DFT results

Within HSE06 ΔSCF on r2SCAN geometries, an O atom (neighbours Ga at 1.84 Å (which has 4 O), Zn at 1.89 Å (3 O), In at 2.09 Å (4 O); 2.82 Å from the defect) at an O vacancy (charge +2; the missing O was bonded to 1 In, 1 Ga and 1 Zn; nearest metals In at 2.3 Å, Zn at 2.4 Å, Ga at 2.7 Å, Zn at 2.9 Å and Zn at 3.5 Å) in amorphous InGaZnO4 of low density (4.75 g/cm³) (remark: not checked against measurements; a learned potential made the glass; includes a lasting rearrangement of the glass; without the cell's charged background, about 0.2 eV higher per unit of positive charge) is found to have a ΔE_B(O 1s) with respect to the pristine-film O average of 1.03 eV.
Within r2SCAN+rVV10, the reaction Ge2H6 → GeH3* + GeH3* (opening one of the surface's Si-O bonds) on dehydrated surface of amorphous SiO2 bearing strained, exposed Si centers and 1.4 free OH groups per square nanometer (in-plane cell area 1.45 nm²) (remark: one patch of a glass that a learned potential made; the slab has a lower form) is found to have a d_TS(Ge–O) of the bond formed in the reaction of 2.49 Å, a d_TS(Ge–Si) of the bond formed in the reaction of 2.55 Å, a transition-state distance of the cleaved Ge-Ge bond of 2.81 Å, a d_TS(O–Si) of the bond cleaved in the reaction of 1.77 Å and a lower limit of the transition-state imaginary frequency of 146 cm⁻¹.